Computed values

The (010) surface of InGaP2 [Cm] (6.0 Å film) was studied in PBEsol, where its ionization potential (IP) equals 5.29 eV. Within PBEsol, neutral N at an interstitial site in K2ZrTaO6 [Fm-3m] (30-atom cell, from the pure elements) is found to have an E_f of 0.38 eV. Within BEEF-vdW, ordered BiPTe0.75S0.25 [Pm] is found to have a density of states within about 0.4 eV of the Fermi energy of 0.173 states/eV per atom. Within r²SCAN+SOC, the (010) surface of LaAs2 [P21/c] (13.7 Å film) is found to have a computed energy band gap of 0.00 eV. AuHgS [C2/m] was studied in r²SCAN, where its volume equals 25.0 Å^3/atom. Within HSE06, neutral Al on the Cr site in Nb2Cr3Al [R-3m] (24-atom cell, from the pure elements) (remark: doubtful: it includes the strain energy of another functional's geometry) is found to have an E_f of -1.04 eV. Within PBEsol, ZrNbMo [Imma] is found to have a formation energy per atom of -0.07 eV/atom. A (010) film of AgIn5 (about 13 Å thick, with Ga for the outermost In) was studied in r²SCAN (remark: doubtful), where its WF equals 4.54 eV. Within r²SCAN-L, Bi substituting for Se in Cu3NbSeTe3 [R3m] (1 in 4) (remark: doubtful: it includes the strain energy of another functional's geometry) is found to have a substitution energy of 2.23 eV. Within vdW-DF-C09, ZrIr2In(100) surface [I4/mmm] (4.3 Å film) (remark: doubtful) is found to have a density of states within about 0.2 eV of the Fermi energy of 0.671 states/eV per atom. Within DD-RSH-CAM, Se substituting for Mg (6-fold site) in Mg3Nb6O11 [P-3m1] (1 in 6) (remark: doubtful: a hybrid seldom loses a moment, so this one has probably kept a false state from its start) is found to have a computed largest spacing between adjacent energy levels near the Fermi level of 1.224 eV, a computed energy gap between occupied and unoccupied states of 0.000 eV, a net μ_spin per cell of 0.000 μB and a largest single-site spin moment (m_max) of 0.000 μB. A neutral Se vacancy defect (3-fold site) in Cr4SbSe8 [R-3m] (26-atom cell) was studied in r²SCAN, where its density of states within about 0.4 eV of the Fermi energy equals 0.263 states/eV per atom, its spin polarization ratio near the Fermi energy equals 87.95 %, its net μ_spin per cell equals 24.03 μB and its largest single-site spin moment (m_max) equals 3.321 μB. Within r²SCAN, Co2ZnGe(110) surface [P4/mmm] (10.0 Å film) is found to have a WF of 4.87 eV. Within PBEsol, YFe2GeP [I4mm] is found to have a density of states within about 0.2 eV of the Fermi energy of 0.617 states/eV per atom, an isotropic shear modulus μ (Hill approximation) of 100.1 GPa, a Young's modulus E in the Hill approximation of 247.9 GPa, a second-order elastic constant C11 of 295.7 GPa, a second-order elastic constant C12 of 103.6 GPa and a second-order elastic constant C13 of 99.72 GPa. Y3NiIn2Ga3 [P31m] was studied in LDA, where its density of states within about 0.4 eV of the Fermi energy equals 0.428 states/eV per atom. A neutral Sn vacancy defect in Hf3SnN2 [P6_3/mmc] (36-atom cell) was studied in HISS, where its density of states within about 0.4 eV of the Fermi energy equals 0.251 states/eV per atom. Within HSE06, Te substituting for I (site 2 of 2) in EuLaI4 [C2/c] (1 in 16) is found to have a net μ_spin per cell of 27.67 μB and a largest single-site spin moment (m_max) of 6.988 μB. CoNi3Cu4 [R3m] was studied in PBEsol, where its density of states within about 0.2 eV of the Fermi energy equals 0.989 states/eV per atom, its spin polarization ratio near the Fermi energy equals -53.58 % and its largest single-site spin moment (m_max) equals 1.604 μB. Hf substituting for Sr in SrAl4O7 (strontium dialuminate) [C2/c] (1 in 4) was studied in AM05 (remark: doubtful: it includes the strain energy of another functional's geometry), where its substitution energy equals 5.05 eV. Pb substituting for In in Ta4InC3 [P6_3/mmc] (25% Pb) was studied in AM05, where its density of states within about 0.4 eV of the Fermi energy equals 0.295 states/eV per atom. CsVCl6(110) surface [F-43m] (17.7 Å film) was studied in HSE06, where its average nearest-neighbor distance ⟨dNN⟩ equals 2.411 angstrom, its slab thickness between the outermost nuclei equals 17.93 angstrom and its shortest interatomic contact equals 2.203 angstrom. The (100) surface of Ba4Ag2O [P21/m] (14.6 Å film) was studied in BEEF-vdW, where its density of states within about 0.2 eV of the Fermi energy equals 0.743 states/eV per atom. laurionite-type SrHOI was studied in r²SCAN+rVV10 (remark: doubtful: it includes the strain energy of another functional's geometry), where its formation energy per atom equals -2.17 eV/atom. Experiment gives undoped WO3 (monoclinic) a band gap of 2.6 eV (approximate value). Mg substituting for W in tetragonal tungsten trioxide [P4/ncc] (1 in 8) was studied in DD-RSH-CAM (remark: doubtful: the cells may differ in a second way, such as a distortion that only some of them made, so their differences needn't come from the stated change), where its computed largest spacing between adjacent energy levels near the Fermi level equals 1.683 eV. Within HSE06, the (110) surface of TiRuIrAl [F-43m] (6.4 Å film) (remark: doubtful: it includes the strain energy of another functional's geometry) is found to have a surface energy σ of 3.07 J m-2. Fe2MnSnN [P4/mmm] was studied in LDA, where its largest single-site spin moment (m_max) equals 0.000 μB. A neutral In vacancy defect (site 2 of 3) in CaAg6In6 [C2/m] (26-atom cell, from the pure elements) was studied in r²SCAN, where its E_f equals 0.97 eV. Rb substituting for Ba in K2BaBiH [P2/m] (1 in 6) was studied in r²SCAN, where its lattice constant a equals 5.306 angstrom, its cell parameter along the b axis equals 5.311 angstrom, its unit cell dimension c equals 5.803 angstrom, its average of the 2 shortest interatomic distances from the doping site equals 3.125 angstrom and its ΔV/V (per-atom volumes) equals 0.833 %. Zn substituting for Mg (site 5 of 5) in Mg15Y [P-6m2] (1 in 30) was studied in rev-vdW-DF2, where its density of states within about 0.4 eV of the Fermi energy equals 0.441 states/eV per atom. TiTe (titanium monotelluride) [P-6m2] was studied in r²SCAN, where its lattice constant a equals 3.675 angstrom, its unit cell dimension c equals 3.633 angstrom, its volumetric mass density equals 6.857 g/cm3, its average nearest-neighbor distance ⟨dNN⟩ equals 2.793 angstrom and its mean Ti–neighbor distance (6 nearest neighbors) equals 2.793 angstrom. Within vdW-DF-cx, the (110) surface of YAlC [Cmcm] (16.2 Å film) is found to have a density of states within about 0.2 eV of the Fermi energy of 0.408 states/eV per atom. Within HSE06, Na3Ba3SbBi2 [P-62m] is found to have a conduction-band effective mass of 0.12 mₑ.